At the GGA-PBEsol level, WCo5 (space group P-62m) shows a crystallographic density Dx of 12.16 g/cm^3, an average distance from each atom to its closest neighbor of 2.453 Å, a unit-cell edge length a of 4.351 Å, a length of lattice vector c of 3.984 Å and a mean Co-site bond distance (CN = 12) of 2.485 Å. According to GGA-PBEsol, WTa2SiC4 (space group P3m1) (+0.75% isotropic strain within the (0001) plane) has an average DOS within approximately ±0.2 eV of the Fermi level of 0.492 states/eV per atom, a total energy per atom referenced to zero strain of 1.130 meV per atom and an average of the two in-plane principal stresses (tension taken as positive) of 2.251 GPa. At the GGA-PBEsol level, InCo2MnN (space group P4/mmm) (remark: without LO-TO splitting) shows a highest phonon wavenumber at q = 0 (without LO–TO splitting) of 532 cm⁻¹. At the r²SCAN level, OsRhPtNi (space group Pmmm) (+3.6% biaxial strain in the (010) plane) shows a unit-cell edge length a of 3.881 Å, a length of lattice vector b of 3.654 Å, a length of lattice vector c of 3.946 Å, a crystallographic density Dx of 16.23 g/cm^3, an average distance from each atom to its closest neighbor of 2.665 Å and a shortest Ni–neighbor distance in the first coordination shell of 2.665 Å.